formula & case & theory & remark & ionization energy [eV] \\
\hline
ScBiSe2Te & sheet & DFT-PBEsol & doubtful & 6.2 \\